First-principles data

- low-density non-crystalline InGaZnO4 (mass density 5.53 g/cm³), O atom (bonded to 2 In and 1 Ga at 1.86 to 2.15 Å), non-defective cell, melt-quench realization 3: HSE06 on r2SCAN geometries (remark: such values missed their lab check; a learned potential made the glass; the sign means little, as η is near 1) quadrupole coupling C_Q of ¹⁷O 5.33 MHz